[rev-vdW-DF2//r2SCAN+rVV10] clean Ru(0001), reaction RuO4 → RuO3* + O* at a full inhibitor layer of bis(dimethylamino)dimethylsilane (bound by SiMe2(NMe2)2 → SiC6H17N2* + ½ H2; 1.9 per nm²), supercell area of 1.57 nm² (remark: not checked against measurements; other bonds change too; the inhibitors move aside, over an unknown barrier): reaction energy (from the separated reactants to the adsorbed products) = -5.01 eV
[RPBE//rev-vdW-DF2] elementary step C2H2_ad → 2 CH_ad on Rh(111) with a Si precoverage of 15.9 × 10¹⁴ atoms/cm², A = 1.01 nm² (remark: not checked against measurements): reaction energy (each species adsorbed separately) = -0.49 eV
[RPBE//rev-vdW-DF2] H–N bond scission of NH* to H* + N* over Mo(111) (remark: not checked against measurements): reaction energy (each species adsorbed separately) = -0.40 eV
[RPBE//rev-vdW-DF2] Mo(NH2)(CO)4* → Mo(NH)(CO)4* + H* on the Mo/N-terminated β-Mo2N(001) surface (remark: this method puts whole depositions too far uphill): reaction energy (each species adsorbed separately) = 0.18 eV
[r2SCAN+rVV10//rev-vdW-DF2] SiH2Cl2* dissociation to SiHCl2* + H* on Si-terminated IrSi(011) (cell axes ordered b < a < c) (remark: not checked against measurements): reaction energy (each species adsorbed separately) = -1.97 eV
[RPBE//rev-vdW-DF2] decomposition of surface-bound SiFCH3 to SiCH3* and F* on Ru/Si-terminated CsCl-type RuSi (110) (remark: not checked against measurements): reaction energy (each species adsorbed separately) = 0.64 eV
[rev-vdW-DF2] bond scission of adsorbed Ta(CO)4 that gives Ta(CO)3* and CO* on the Al-terminated (110) surface of Al3Ta (remark: this method puts whole depositions too far uphill): reaction energy (each species adsorbed separately) = 0.18 eV
[ωB97M-V//r2SCAN+rVV10] amorphous SiO2 with 4.1 OH/nm², reaction Mo(CO)6 → Mo(CO)5* + CO at a full inhibitor layer of HCOOH (bound by HCOOH + OH* → CHO2* + H2O; 4.1 per nm²), supercell area of 1.45 nm² (remark: not checked against measurements; one patch of a glass that a learned potential made; the slab has a lower form): reaction energy (from the separated reactants to the adsorbed products) = 0.38 eV
[optB88-vdW//rev-vdW-DF2] *TiF4 + *AlH3 → *AlH3F + *TiF3 on Al-terminated Al3Ti(110) (remark: this method puts whole depositions too far uphill): reaction energy (each species adsorbed separately) = 0.60 eV
[HSE06-D3(BJ)//r2SCAN+rVV10] dimerized Si(100)-(2×1) surface saturated with one H atom per dimer atom, reaction Si-H* + MoOF4 → Si-(MoOF4·H)*, supercell area of 1.18 nm² (remark: not checked against measurements): reaction energy (from the separated reactants to the adsorbed products) = -0.02 eV
[rev-vdW-DF2] the reaction Hdmap* → dmap* + H* on Ni/Si-terminated NiSi(111), Hdmap: 1-dimethylamino-2-propanol, dmap: 1-dimethylamino-2-propoxide (remark: not checked against measurements): reaction energy (each species adsorbed separately) = -1.41 eV
[RPBE//rev-vdW-DF2] reaction C2* → 2 C* on Al/Sc-terminated Al3Sc(111) precovered with 13.8 Al per nm², A = 1.16 nm² (remark: not checked against measurements): reaction energy (each species adsorbed separately) = -0.98 eV
[rev-vdW-DF2] the reaction Al(dmap)(CH3)2* → Al(CH3)2* + dmap* on Al-terminated θ-CuAl2(001), dmap: 1-dimethylamino-2-propoxide (remark: this method puts whole depositions too far uphill): reaction energy (each species adsorbed separately) = 0.29 eV
[ωB97M-V//r2SCAN+rVV10] amorphous InGaZnO4 with 6.9 OH/nm², reaction O-H* + O-SiMe2(NMe2)* → (O)2SiMe2* + HNMe2 (later ligand exchange; following O-H* + SiMe2(NMe2)2 → O-SiMe2(NMe2)* + HNMe2; the grafted Si is bonded to one O of the surface), surface supercell of 1.16 nm² (remark: not checked against measurements; may be largely strain; one patch of a glass that a learned potential made; other bonds change too): reaction energy (to the separated products) = 1.17 eV, reaction energy (to the adsorbed products, before desorption) = 0.79 eV, desorption energy of the gaseous product = 0.38 eV
[RPBE//r2SCAN+rVV10] fluorinated m-HfO2(-111), F areal density 18.3 × 10¹⁴ cm⁻², ligand transfer F* + SOCl2 → Cl* + SOFCl, which hands Cl to a top Hf atom (originally bonded to 5 F and 3 O), cell area 1.31 nm² (remark: not checked against measurements; other bonds change too; the starting site has a lower form; the surface is metastable, as it has a lower form): reaction energy (from the separated reactants to the separated products) = 0.54 eV, reaction energy (from the separated reactants to the adsorbed products, before desorption) = 0.86 eV, desorption energy of the gaseous product = -0.32 eV
[optB88-vdW//rev-vdW-DF2] the reaction CH3CCCCH3* → CH3CCCCH2* + H* on Al/Rh-terminated RhAl(110) (remark: not checked against measurements): reaction energy (each species adsorbed separately) = 0.05 eV
[HSE06-D3(BJ)//r2SCAN+rVV10] amorphous TiO2 with 4.1 OH per nm², reaction TiCl4 → TiCl3* + Cl*, 1.46 nm² cell (remark: not checked against measurements; one patch of a glass that a learned potential made): reaction energy (from the separated reactants to the adsorbed products) = -1.28 eV
[rev-vdW-DF2 on r2SCAN+rVV10 geometries] hydrogenated a-SiC containing 42 atom % H (Si40C44H60 supercell), reaction Si-CH3 + NH3 → Si-NH2 + CH4 of one molecule with one Si-CH3 bond, at one 1.86 Å bond picked for a low product, with the attacked Si bonded to 4 C, and the leaving C to 3 H and 1 Si at angles of 107°, 113° and 114° to the bond (remark: the same calculation in r2SCAN+rVV10 missed its lab check on reaction energies; the glass is a bond-switching model): reaction energy (from the free gas and the empty glass, with the by-product removed to the gas, negative if favourable) = -0.77 eV
[optB88-vdW//rev-vdW-DF2] surface reaction CH3Cl_ads → CH3_ads + Cl_ads on single-crystal W(110) (remark: not checked against measurements): reaction energy (each species adsorbed separately) = -2.30 eV
[rev-vdW-DF2] the reaction SiBr2I* → SiBr2* + I* on Si-terminated TaSi2(10-12) (remark: not checked against measurements; the surface itself rearranges): reaction energy (each species adsorbed separately) = -0.37 eV
[rev-vdW-DF2] elementary step cyclo[C(CH2CH3)(O)CHCHCHCH]* → cyclo[C(CH2CH3)(O)CHCCHCH]* + H* on the Ir(211) surface (remark: not checked against measurements): reaction energy (each species adsorbed separately) = 0.40 eV
[rev-vdW-DF2 on r2SCAN+rVV10 geometries] Si36N22C28H54 model of a-SiCN:H at 39 at% H, reaction Si-CH3 + HBr → Si-Br + CH4 of one molecule with one Si-CH3 bond, one typical bond, r = 1.86 Å, θ(Si–C–X) = 110°/110°/113°, nearest neighbors of attacked Si: 2 N and 2 C, of leaving C: 3 H and 1 Si (remark: the same calculation in r2SCAN+rVV10 missed its lab check on reaction energies; the glass is a bond-switching model): reaction energy (from the free gas and the empty glass, with the by-product removed to the gas, negative if favourable) = -1.21 eV
[r2SCAN+rVV10//rev-vdW-DF2] MoCl* + H* → Mo* + HCl* on an Si-terminated tetragonal-phase MoSi2(112) slab (remark: this method puts whole depositions too far uphill): reaction energy (each species adsorbed separately) = 2.57 eV
[r2SCAN+rVV10] otherwise H-covered Si(001)-2×1, with its top three layers of Ge, reaction Cl* + H* → HCl(g) (recombinative desorption) at the two atoms of one dimer (Ge-Cl and Ge-H), 2.36 nm² cell (remark: not checked against measurements): reaction energy (to the separated products) = 2.10 eV, reaction energy (to the adsorbed products, before desorption) = 1.79 eV, desorption energy of the gaseous product = 0.32 eV
[rev-vdW-DF2] reaction TiCpN* → TiN* + (Cp)* on N/Ti-terminated TiN(100) (remark: this method puts whole depositions too far uphill): reaction energy (each species adsorbed separately) = 1.47 eV
[RPBE//rev-vdW-DF2] the reaction (CH3)3CN* → CH3C(CH2)(CH3)N* + H* on Si-terminated tetragonal WSi2(112) (remark: not checked against measurements): reaction energy (each species adsorbed separately) = -0.52 eV
[r2SCAN+rVV10] AlN(0001) with 3/4 ML NH2 and 1/4 ML NH3 on the top-layer Al atoms, reaction BuPO3H2 → PC4H10O3* + H* (BuPO3H2 = butylphosphonic acid), supercell area of 1.00 nm² (remark: not checked against measurements; the polar slab has an unscreened field): reaction energy (from the separated reactants to the adsorbed products) = -1.56 eV
[optB88-vdW//rev-vdW-DF2] the reaction SiClF2* → SiClF* + F* on Si/Ti-terminated C54-TiSi2(131) (axes a < b < c) (remark: not checked against measurements): reaction energy (each species adsorbed separately) = -0.50 eV
[optB88-vdW//rev-vdW-DF2] *AlH3Cl + *RuCl3 → *RuHCl3 + *AlH2Cl on Al-terminated RuAl(100) (remark: this method puts whole depositions too far uphill; a bond is so stretched that an adsorbate may be little more than its pieces): reaction energy (each species adsorbed separately) = -0.21 eV
[HSE06-D3(BJ)//r2SCAN+rVV10] amorphous Si3N4 with 4.3×10¹⁴ cm⁻² NH2 and 4.3×10¹⁴ cm⁻² NH, reaction N-H* + HfCp(NMe2)3 → N-Hf(C5H5)(NMe2)2* + HNMe2 (HfCp(NMe2)3 = (cyclopentadienyl)tris(dimethylamido)hafnium) at a full inhibitor layer of methanesulfonic acid (bound by MeSO3H + NH2* → CH3SO3* + NH3; 3.4 per nm²), less one molecule per cell,, supercell area of 1.16 nm² (remark: not checked against measurements; its edge-sharing tetrahedra may be unusually reactive; one patch of a glass that a learned potential made; the slab has a lower form): reaction energy (from the separated reactants to the separated products) = 0.08 eV
[optB88-vdW//rev-vdW-DF2] surface reaction HCOOH_ads → HCO_ads + OH_ads over Ni(111) (remark: not checked against measurements): reaction energy (each species adsorbed separately) = -0.19 eV
[rev-vdW-DF2//r2SCAN+rVV10] hydroxylated monoclinic ZrO2(-111), with 4.5 bridging OH per nm², carrying the product of Mo(CO)6 → Mo(CO)5* + CO, reaction Mo(CO)5* + H2 → Mo(CO)4(H2)* + CO, 1.33 nm² cell (remark: not checked against measurements): reaction energy (from the separated reactants to the adsorbed products) = 0.94 eV, reaction energy (from the separated reactants to the separated products) = 1.10 eV, desorption energy of the gaseous product = 0.16 eV